| Compound | Space group | Theory | S-wave velocity of the polycrystalline material [km/s] | Debye temperature derived from elastic moduli [K] |
|---|---|---|---|---|
| GaInS2Se | Cm | r2SCAN meta-GGA | 1.942 | 219.7 |